Computed values

When Li2PdO3 [C2/m] is calculated with DFT (r2SCAN), the highest vibration at Γ, without the longitudinal shift is 587 cm⁻¹, the lowest optical vibration is 186 cm⁻¹ and the root-mean-square frequency of the vibrations is 399 cm⁻¹.